vanadium disilicide [P6_222], Si self-interstitial (Si_i), in an interstitial hole (non-split), lowest formation energy among the sites found by r2SCAN meta-GGA -> relaxation volume (162-site supercell) 20.5 Å³